Simulation summary

the thermal ALD recipe for Mo on Mo(321) that doses Mo(CH2CHCH2)Cp(CO)2, O2 and H2 in that order (doses: 10 Pa for 2 s then 100 Pa for 10 s then 100 Pa for 10 s, with 5 s purges) was studied in a mean-field microkinetic model on r²SCAN+rVV10//rev-vdW-DF2 (worse than guessing on published processes) (remark: this model missed its lab check; every site acts as a step edge in the model; the precursor already loosens a ligand as it lands; the model has no sink for the precursor's carbon, so any that stays limits growth; saturation is unsure, as dense layers rebuild the surface; self-limited growth), where its net Mo loading per cycle at T = 400 °C equals 2.2 atoms/nm².